Computed values

rhombohedral InCo₄Fe₂Si (#166)
functional: LDA
highest spin magnetic moment among all atomic sites: 2.948 Bohr magnetons